- 24R-SiC, (0001)-plane biaxial strain: +1.5%: Tersoff (force field) E_strained − E_unstrained 8.348 meV per atom, average in-plane stress (tensile positive) 8.586 GPa
- ordered Ge₀.₉₃₇₅Si₀.₀₆₂₅ [P3m1], (0001)-plane biaxial strain: +2.4%, cell clamped out of plane: PET-OMAD-S (machine-learned potential) E_strained − E_unstrained 11.99 meV per atom, average in-plane stress (tensile positive) 3.366 GPa